Calculated properties

AgAlTi2O6 (R-3, rhombohedral) by r²SCAN => net magnetic moment μ 0.0 Bohr magnetons per atom
Be2TeSe (P-4m2) by r2SCAN+rVV10 => net magnetic moment μ 0.0 Bohr magnetons per atom
Fe3Pd4Al8 (I4/mmm) by r²SCAN => net magnetic moment μ 0.1 Bohr magnetons per atom
HoRh2 (Fd-3m, cubic) by r²SCAN (remark: 4f moments left out) => net magnetic moment μ 0.0 Bohr magnetons per atom [experiment: saturation moment per atom = 2.58 μB (cubic Laves)]
Cs3Ge8Bi (Imm2, orthorhombic) by r2SCANh => net magnetic moment μ 0.0 Bohr magnetons per atom
Hf4NiB (P2_1/m, monoclinic) by r²SCAN => net magnetic moment μ 0.0 Bohr magnetons per atom
AgGeF3 (Pbca) by r²SCAN => net magnetic moment μ 0.0 Bohr magnetons per atom
Zn3NiS5 (Cmc21) by r2SCAN+rVV10 => net magnetic moment μ 0.0 Bohr magnetons per atom
Ni3Pd2Cu3 (R-3m, rhombohedral) by r²SCAN => net magnetic moment μ 0.3 Bohr magnetons per atom
SrP2Se6 (Cmmm) by r²SCAN => net magnetic moment μ 0.0 Bohr magnetons per atom
InB (P-1, triclinic) by r²SCAN => net magnetic moment μ 0.0 Bohr magnetons per atom
V5CoGa4 (P4/m, tetragonal) by r²SCAN => net magnetic moment μ 0.0 Bohr magnetons per atom